Computed values

When an In atom (neighbours O at 2.10, 2.11, 2.13 and 2.31 Å; H at 1.82 and 2.29 Å; nearest metal In at 3.17 Å; 1.82 Å from the defect) at an O vacancy holding two H (charge 0; as two H on metals; the missing O was bonded to 3 In and 1 Zn; nearest metals In at 2.1 Å, In at 2.1 Å, In at 2.1 Å, In at 3.3 Å and In at 3.8 Å) in a-InGaZnO (In:Ga:Zn = 4:1:1) is calculated with DFT-r2SCAN (remark: not checked against measurements; a learned potential made the glass; includes a lasting rearrangement of the glass; with the core hole its sign may differ), the initial-state In 1s binding-energy shift (relative to its element's mean in the defect-free film) is 0.16 eV and the initial-state In 1s binding-energy shift (relative to the same atom without the defect) is -0.04 eV.
When C_i in rhodium monosilicide (P2_13) is calculated with DFT-r2SCAN, the relaxation volume (216-site supercell) is 11.0 Å³, the distance from the defect atom to the nearest Si atom is 1.78 Å and the Bader charge of the C defect atom is -1.87 e.
When the aqueous conversion of [TaOF3(OH)(H2O)]⁻ (distorted octahedral, singlet) to [TaOF3(OH)]⁻ (square pyramidal, singlet) (reaction balanced with liquid water) is calculated with PBE0-D3(BJ)/SMD//B3LYP-D4 with no outer waters (remark: not checked against measurements), the standard Gibbs energy change at 25 °C is 7.3 kJ/mol.
We ran PBEsol on r2SCAN+rVV10 geometries on Ti-site-substituted SrTiO3 in the perovskite structure (3 Sn per 8 f.u.) (one SQS realization, zero-stress geometry, s.g. P1, a ≤ b ≤ c in pseudocubic notation) (remark: not checked against measurements) and found that its mean Born effective charge of Ti along a is 6.65 e, its mean Born effective charge of Ti along b is 6.66 e, its mean Born effective charge of Ti along c is 6.10 e, its mean Born effective charge of O along a is -2.79 e, its mean Born effective charge of O along b is -2.79 e and its mean Born effective charge of O along c is -2.78 e.
When Mo_i in monoclinic zirconium(IV) oxide is calculated with DFT-HSE06 (remark: a lower state may be missing; a further charge may be stable; this method missed its lab check), the highest stable charge is 6 e and the lowest stable charge is 0.00 e.
We ran RPBE on r2SCAN+rVV10 geometries on single Bi adatom on a free-standing pristine 1T-ZrS2 monolayer (remark: the same calculation in r2SCAN+rVV10 missed its lab check; may not be converged) and found that its binding energy (at its deepest site, against the free atom, positive if bound) is 0.29 eV and its energy relative to the free atom (at the transition state for passing through) is 2.80 eV.
When B interstitial migration in elemental silicon (path: the lowest for long-range travel, charge -1) is calculated with DFT-r2SCAN (remark: this method missed its lab check), the migration volume (positive if pressure raises the barrier) is 5.5 Å³, the slope of the migration barrier with tensile biaxial strain in the (001) plane (minimum over orientations) is -192 meV/%, the slope of the migration barrier with tensile biaxial strain in the (001) plane (maximum over orientations) is 79 meV/%, the slope of the migration barrier with tensile strain under uniaxial stress along [110] (minimum over orientations) is -99 meV/% and the slope of the migration barrier with tensile strain under uniaxial stress along [110] (maximum over orientations) is 61 meV/%.
We ran PBE0-D3(BJ)/SMD//B3LYP-D4 on the reaction of HF2⁻ with the SiGe oxide model cluster GeF3-OSiH3 in water that breaks the Ge–O bond (3 additional explicit H₂O, etchant at 1 mol L⁻¹, associative reaction path) (remark: this method missed its lab check; no saddle was found, so a constrained structure stands in for it; in ωB97M-V/SMD it lies below a neighboring minimum, so is no barrier from that side) and found that its Gibbs energy of the first transition state relative to the separated reactants (Ge-F forms, 25 °C) is 31.4 kJ/mol.
We ran r2SCAN+rVV10 on a surface Cu atom (bonded to 9 Cu, and to Ge of the adsorbate; level with the adsorbate-free surface's top heavy atom) beside reacted GeF4 (split into F3Ge (on Cu) and F (on Cu)) on bare Cu(111) (coverage 1.14 per nm²) (remark: other products may be lower) and found that its shortest bond length Cu-Cu is 2.47 Å, its longest bond length Cu-Cu is 2.62 Å and its bond length Cu-Ge (to the adsorbate) is 2.31 Å.
When an extra Rh atom in amorphous W64B20N16 (relaxed from the largest voids, mean over sites) is calculated with RPBE on r2SCAN geometries (remark: the same calculation in r2SCAN missed its lab check; a learned potential made the glass; single hops understate the barrier to diffusion), the barrier of the easiest single hop is 1.72 eV and the solution energy at the easiest hop's saddle (against bulk Rh) is 1.94 eV.
We ran rev-vdW-DF2//r2SCAN+rVV10 on the reaction O-WF5* + AlHMe2 → O-WHF4* + AlMe2F (ligand swap with a co-reactant; following O-H* + WF6 → O-WF5* + HF; the grafted W is bonded to one O of the surface) on α-cristobalite SiO2(101) surface with a single-silanol density of 4.9 nm⁻² (1.63 nm² slab cell) (remark: not checked against measurements) and found that its activation barrier (from the adsorbed state) is 0.63 eV, its transition-state energy (relative to the separated reactants) is -0.58 eV, its reverse barrier (from the adsorbed products) is 1.04 eV and its overall barrier (largest rise from any state to a later one, desorption included) is 1.32 eV.
When the reaction Ti(N(CH3)2)2(HCl)NCl* → Ti(N(CH3)2)2NCl* + HCl* on N/Ti-terminated TiN(100) is calculated with harmonic transition-state theory on RPBE//rev-vdW-DF2 (remark: the barrier may be far too high, as the path may not begin at the reactant's lowest pose; a reactant or product has no intact minimum), the log10 of the forward rate constant in s⁻¹ (200 °C) is 12.0, the log10 of the forward rate constant in s⁻¹ (300 °C) is 12.3 and the log10 of the forward rate constant in s⁻¹ (400 °C) is 12.6.
We ran PBEsol on r2SCAN geometries on one impact of a neutral 50 eV Ar atom on pristine tungsten (110) surface (normal incidence, aimed 0.1 Å from the topmost W atom, impact parameters 0.10 Å to top-layer W and 1.48 Å to W lying 2.1 Å below the top, slab temperature 0 K, at maximum force on the projectile) (remark: not checked against measurements; one trajectory, not a mean) and found that its potential energy (relative to the slab at rest and the projectile far away) is 40.83 eV.
We ran r2SCAN+rVV10 on the reaction [C2H3O2]* + Ru(tmm)(CO)3 → [C2H3O2]Ru(tmm)(CO)2* + CO (Ru(tmm)(CO)3 = tricarbonyl(trimethylenemethane)ruthenium) at a full inhibitor layer of acetic acid (bound by AcOH + OH* → C2H3O2* + H2O; 3.4 per nm²) on OH-terminated a-WO3 (4.1 OH/nm²) as a model for tungsten native oxide (lateral cell area: 1.46 nm²) (remark: an unconfirmed saddle; one patch of a glass that a learned potential made) and found that its Bader charge of the reacting O atom at the transition state is -1.21 e, its Bader charge of the reacting Ru atom at the transition state is 0.89 e and its Bader charge of the reacting C atom at the transition state is 1.16 e.
We ran optB88-vdW//rev-vdW-DF2 on Zr(cyclo[CCHCHCHCH])(CH3)2Cp adsorbed on Si-terminated ZrSi2(021) (axes c < a < b) (remark: the same calculation in rev-vdW-DF2 missed its lab check) and found that its formation energy (against Zr(s), CH4(g) and H2(g)) is 9.29 eV.
We ran r2SCAN-D4//ωB97X-D3(BJ) on the gas-phase ligand exchange Zn(C2H5)2 + AlH3 → ZnH(C2H5) + AlH2(C2H5) (remark: not checked against measurements) and found that its reaction enthalpy at 298 K is -20.3 kJ/mol.
When the reaction HfCp(OMe)3 → Hf(C5H5)(OMe)2* + OMe* (HfCp(OMe)3 = (cyclopentadienyl)trimethoxohafnium) at a full inhibitor layer of (dimethylamino)trimethylsilane (bound by SiMe3(NMe2) → SiC5H14N* + ½ H2; 1.9 per nm²) on clean (0001) surface of ruthenium (surface cell area 1.57 nm², p = 10 Pa) is calculated with transition-state theory on r2SCAN+rVV10 (remark: not checked against measurements; from a constrained structure, not a true saddle; the inhibitors move aside, over an unknown barrier; with estimated vibrations), the log10 of the prefactor of the reaction from the adsorbed state in s⁻¹ (250 °C) is 9.1 and the log10 of the rate constant of the reaction from the adsorbed state in s⁻¹ (250 °C) is 11.0.
We ran r2SCAN+rVV10 on wurtzite-structure GaN with 33.3% of its cation sites occupied by In ((0001)-oriented film at +2% biaxial strain, single Ga32In16N48 special quasirandom structure) and found that its density is 6.345 g/cm³, its effective polar phonon frequency (perpendicular to c) is 491 cm-1 and its effective polar phonon frequency (along c) is 476 cm-1.
We ran LAK + Boltzmann transport with a constant relaxation time on fcc palladium monohydride (structure optimized with r2SCAN) (remark: the same calculation in r2SCAN missed its lab check on Hall coefficients for a constant mean free path; the lattice has imaginary phonons at 295 K in one or more functionals) and found that its ordinary weak-field Hall coefficient at 295 K (negative if electron-like) is -0.689 ×10⁻¹⁰ m³/C.
We ran ωB97M-V//ωB97X-D3(BJ) on the gas-phase dissociative electron attachment e⁻ + TeMe(vinyl) → Te(vinyl) + CH3⁻ (remark: not checked against measurements) and found that its thermochemical threshold energy at 0 K is 2.14 eV.
When an O atom (neighbours Ga at 1.80 Å (which has 4 O), Zn at 1.92 Å (4 O), In at 2.16 Å (5 O); 3.18 Å from the defect) at an O vacancy holding one H (charge +1; as H on metal; the missing O was bonded to 2 In, 1 Ga and 1 Zn; nearest metals Ga at 1.8 Å, Zn at 2.0 Å, In at 2.5 Å, In at 3.1 Å and In at 3.7 Å) in low-density amorphous InGaZnO4 (5.24 g/cm³) is calculated with LAK ΔSCF on r2SCAN geometries (remark: not checked against measurements; a learned potential made the glass; without the cell's charged background, about 0.2 eV higher per unit of positive charge), the core-level O 1s binding-energy shift (relative to its element's mean in the defect-free film) is -0.92 eV.
We ran r2SCAN on HSE06 geometries on V_O in hafnon (hafnium(IV) silicate) (charge +1, spin 1/2, about Cs symmetry, nucleus: Si with 3 O at 1.61 Å, with the most spin) (remark: this charge is never the stable one; the isotropic part lacks core polarization) and found that its isotropic ²⁹Si hyperfine coupling a is -539 MHz and its axial ²⁹Si hyperfine coupling b (A∥ = a + 2b) is -41.5 MHz.
We ran DFT-r2SCAN on polar orthorhombic (Pca21) HfO2 with Y on 6.25% of the cation sites and Ta on 6.25% of the cation sites (stress-free, one quasi-random Hf28Y2Ta2O64 cell, uniform polarization reversal with oxygen crossing the cation planes, through Pbcm) (remark: not checked against measurements) and found that its switching barrier is 173.2 meV per formula unit, its energy of the reversed state relative to the start, with the dopants left in place is 0.4 meV per formula unit and its spontaneous polarization (half the charge switched along c) is 69.4 μC/cm².
When gaseous Zn(CH2tBu)Cl (name: chloro(neopentyl)zinc) is calculated with r2SCAN-D4//ωB97X-D3(BJ) (remark: not checked against measurements), the adiabatic ionization energy is 9.04 eV, the adiabatic electron affinity is 0.34 eV and the anion vertical detachment energy is 1.36 eV.